At the HLE17 level, CdZn3S2Se2 (Cmm2) shows a directionally averaged hole effective mass (harmonic mean) of 0.469 mₑ.
According to DFT-r2SCAN, MgInCoCl6 (P312) has a directionally averaged hole effective mass (harmonic mean) of 0.443 mₑ.
At the DFT-r2SCAN level, GeSi5 (C222) shows a directionally averaged hole effective mass (harmonic mean) of 0.210 mₑ.
According to DFT-PBEsol, CaGa2Se2Te2 (Cccm) (+3.6% biaxial strain in the (001) plane, other dimensions held) has a directionally averaged hole effective mass (harmonic mean) of 0.554 mₑ, an E_strained − E_unstrained of 18.60 meV/atom and a half-trace of the in-plane stress tensor (compression negative) of 2.760 GPa.
At the PBEsol+D3(BJ) level, SiS2 (I4/mcm) (remark: doubtful: it relaxed to a cell whose proportions differ from the given one's by over 8%) shows a directionally averaged hole effective mass (harmonic mean) of 1.387 mₑ.
At the DFT-r2SCAN level, MgGaF5 (C2/c) shows a directionally averaged hole effective mass (harmonic mean) of 3.476 mₑ.
According to DFT-r2SCAN, Sc2S3 (Fddd) (+0.8% uniaxial strain parallel to [001]) has a directionally averaged hole effective mass (harmonic mean) of 0.539 mₑ, an E_strained − E_unstrained of 0.480 meV/atom and a uniaxial stress (+ tensile, − compressive) of 0.889 GPa.
At the r2SCAN+D3(BJ) level, W4S3Se5 (Pm) (+1.6% isotropic strain within the (001) plane) shows a directionally averaged hole effective mass (harmonic mean) of 0.684 mₑ, an E_strained − E_unstrained of 7.873 meV/atom and a half-trace of the in-plane stress tensor (compression negative) of 4.018 GPa.
According to DFT-r2SCAN, Mg2RuH6 (Fm-3m) (+2% uniaxial strain parallel to [111]) (remark: doubtful: two programs disagree under PBEsol) has a directionally averaged hole effective mass (harmonic mean) of 7.183 mₑ.
At the rVV10 level, C4Br4S3 (P-1) (remark: doubtful) shows a directionally averaged hole effective mass (harmonic mean) of 2.649 mₑ.
At the HLE17 level, Sr2TiPbO6 (R-3) (remark: doubtful) shows a directionally averaged hole effective mass (harmonic mean) of 2.274 mₑ.
According to DFT-r2SCAN, Sr4Hf3O10 (I4/mmm) (pressure: 15 GPa) has a directionally averaged hole effective mass (harmonic mean) of 1.317 mₑ.
At the DFT-PBEsol level, PbZrO3 (Pbam) (remark: doubtful) shows a directionally averaged hole effective mass (harmonic mean) of 0.662 mₑ.
According to rev-vdW-DF2, BiSe2 (C2/m) (+1.5% biaxial strain in the (001) plane) has a directionally averaged hole effective mass (harmonic mean) of 0.221 mₑ, an E_strained − E_unstrained of 3.634 meV/atom and a half-trace of the in-plane stress tensor (compression negative) of 1.404 GPa.
At the DFT-PBEsol level, AuInGeSe2S2 (C2) (-1.6% uniaxial strain along [100]) shows a directionally averaged hole effective mass (harmonic mean) of 0.183 mₑ, an E_strained − E_unstrained of 1.767 meV/atom and a uniaxial stress (+ tensile, − compressive) of -1.447 GPa.
According to DFT-r2SCAN, ZnSe (R3m) (+1.5% isotropic strain within the (0001) plane) has a directionally averaged hole effective mass (harmonic mean) of 0.303 mₑ, an E_strained − E_unstrained of 3.994 meV/atom and a half-trace of the in-plane stress tensor (compression negative) of 1.919 GPa. In the lab, unstrained ZnSe (zincblende, F-43m) shows a hole mass of 0.6 m_e (300 K).
According to PBEsol+D3(BJ), C34H16 (P21/c) (-1.5% isotropic strain within the (001) plane) has a directionally averaged hole effective mass (harmonic mean) of 2.871 mₑ.
According to DFT-r2SCAN, K4CdZnSn2 (Cm) (remark: doubtful: the gap is so narrow that the bands may be inverted) has a directionally averaged hole effective mass (harmonic mean) of 0.727 mₑ.
According to mTASK, SnO (Pmn21) (+4.5% shear strain between [100] and [001]) has a directionally averaged hole effective mass (harmonic mean) of 0.700 mₑ.
According to SCAN, AlBN2 (R3m) (at the lattice parameters of GaBN2) (remark: doubtful) has a directionally averaged hole effective mass (harmonic mean) of 0.625 mₑ.
According to TASK, Pb4Sn2STe5 (P3m1) has a directionally averaged hole effective mass (harmonic mean) of 0.113 mₑ.
At the SCAN level, MgZrTe2 (P63/mmc) shows a directionally averaged hole effective mass (harmonic mean) of 0.751 mₑ.
According to DFT-r2SCAN, Sr2CaGa2P4 (P1) (+1% uniaxial strain parallel to [100]) has a directionally averaged hole effective mass (harmonic mean) of 0.356 mₑ.
At the r2SCAN+rVV10 level, C18H12N4 (P-1) (pressure: 1.5 GPa) (remark: doubtful) shows a directionally averaged hole effective mass (harmonic mean) of 0.557 mₑ.
According to DFT-r2SCAN, Sr2YBiO2Te3 (Cm) (+1.2% isotropic strain within the (001) plane) has a directionally averaged hole effective mass (harmonic mean) of 0.607 mₑ, an E_strained − E_unstrained of 1.625 meV/atom and a half-trace of the in-plane stress tensor (compression negative) of 0.830 GPa.
According to DFT-PBEsol, Sr2ScTaO6 (P4/mmm) (remark: doubtful) has a directionally averaged hole effective mass (harmonic mean) of 1.432 mₑ.
According to EV93, SrAl2O4 (P21/m) (remark: doubtful) has a directionally averaged hole effective mass (harmonic mean) of 1.105 mₑ.
At the HSE06+D3 level, N2O (Pnma) (shear strain of +3.38% between the [001] and [100] directions) (remark: doubtful) shows a directionally averaged hole effective mass (harmonic mean) of 3.413 mₑ.
At the r2SCAN+D3(BJ) level, C4H6N4O3S2 (P-1) (-0.5% isotropic strain within the (100) plane) (remark: doubtful) shows a directionally averaged hole effective mass (harmonic mean) of 5.978 mₑ.
At the mTASK level, LuAlCl6 (C2) (remark: doubtful) shows a directionally averaged hole effective mass (harmonic mean) of 2.391 mₑ.
At the GFN1-xTB (tight binding) level, SnSi5N8 (Pm) (shear strain of +4.5% between the [010] and [001] directions) shows a directionally averaged hole effective mass (harmonic mean) of 2.194 mₑ, an E_strained − E_unstrained of 4.364 meV/atom and a shear stress τ of 2.685 GPa.
According to DFT-r2SCAN, Cs2SrF4 (I4/mmm) (remark: doubtful) has a directionally averaged hole effective mass (harmonic mean) of 4.807 mₑ.